Simulation summary

When Ge2As2Te5 (space group P-3m1) (+1.2% biaxial strain in the (0001) plane) is calculated with rVV10, the E(ε) − E(0) is 2.051 meV/atom and the mean in-plane normal stress in the tension-positive convention is 0.925 GPa.
When Ag<sub>4</sub>In (space group P-6m2) (+2.4% biaxial strain in the (0001) plane) is calculated with SevenNet-l3i5 (machine-learned potential), the E(ε) − E(0) is 5.448 meV/atom and the mean in-plane normal stress in the tension-positive convention is 1.774 GPa.
We ran PET-OMat-S (machine-learned potential) on ZrTa<sub>2</sub>WC<sub>4</sub> (space group Cmmm) (+2% biaxial strain in the (010) plane) and found that its E(ε) − E(0) is 18.86 meV/atom and its mean in-plane normal stress in the tension-positive convention is 12.68 GPa.
When BaSrHfSnO<sub>6</sub> (space group Pmmm) (+0.8% uniaxial strain along [010]) is calculated with r²SCAN, the E(ε) − E(0) is 0.710 meV/atom and the σ (uniaxial, tension positive) is 2.023 GPa.
We ran MS2 on antifluorite Na<sub>2</sub>Se (space group Fm-3m) (+2% uniaxial strain along [001]) and found that its E(ε) − E(0) is 1.239 meV/atom and its σ (uniaxial, tension positive) is 0.819 GPa.
When cubic CsPbCl<sub>3</sub> (-1.6% biaxial strain in the (001) plane) is calculated with PBE, the E(ε) − E(0) is 3.838 meV/atom and the mean in-plane normal stress in the tension-positive convention is -0.980 GPa.
When SiGe (space group R-3m) (-0.5% biaxial strain in the (0001) plane) is calculated with PET-MAD-S 1.6 (machine-learned potential), the E(ε) − E(0) is 0.600 meV/atom and the mean in-plane normal stress in the tension-positive convention is -0.906 GPa.
When Cd4PTe2Br (space group Pmm2) (+0.8% uniaxial strain along [100]) is calculated with PET-OMat-S+D3(BJ) (machine-learned potential), the E(ε) − E(0) is 0.257 meV/atom and the σ (uniaxial, tension positive) is 0.320 GPa.
When SnSi<sub>3</sub>Ge<sub>4</sub> (space group Pmm2) (+2% biaxial strain in the (001) plane) is calculated with PBE, the E(ε) − E(0) is 6.856 meV/atom and the mean in-plane normal stress in the tension-positive convention is 2.285 GPa.
We ran PET-OMAD-S (machine-learned potential) on CuCo<sub>2</sub>AlO<sub>4</sub> (space group C2/m) (-1.5% biaxial strain in the (001) plane) and found that its E(ε) − E(0) is 5.003 meV/atom and its mean in-plane normal stress in the tension-positive convention is -5.592 GPa.
When Fe<sub>4</sub>CoNi<sub>3</sub> (space group I4/mmm) (+1.5% uniaxial strain along [001]) is calculated with SevenNet-0 (machine-learned potential), the E(ε) − E(0) is 0.752 meV/atom and the σ (uniaxial, tension positive) is 1.466 GPa.
When BaCaF<sub>4</sub> (space group P4/mmm) (+3% biaxial strain in the (001) plane) is calculated with LDA, the E(ε) − E(0) is 11.63 meV/atom and the mean in-plane normal stress in the tension-positive convention is 3.925 GPa.
When GaSbP<sub>6</sub> (space group R3m) (-1% biaxial strain in the (0001) plane) is calculated with PET-OMAD-S (machine-learned potential), the E(ε) − E(0) is 1.474 meV/atom and the mean in-plane normal stress in the tension-positive convention is -1.272 GPa.
When MnFe2Co4Ni5 (space group Pmm2) (+0.8% biaxial strain in the (001) plane) is calculated with MEAM (force field), the E(ε) − E(0) is 1.089 meV/atom and the mean in-plane normal stress in the tension-positive convention is 1.921 GPa.
We ran PET-OMAD-S (machine-learned potential) on Sr<sub>3</sub>HfTiO<sub>7</sub> (space group I4mm) (+2% biaxial strain in the (110) plane, other dimensions held) and found that its E(ε) − E(0) is 10.78 meV/atom and its mean in-plane normal stress in the tension-positive convention is 6.019 GPa.
We ran PET-OMat-S (machine-learned potential) on In<sub>7</sub>GaAs<sub>6</sub>Sb<sub>2</sub> (space group Pm) (-0.8% biaxial strain in the (100) plane) and found that its E(ε) − E(0) is 1.071 meV/atom and its mean in-plane normal stress in the tension-positive convention is -0.714 GPa.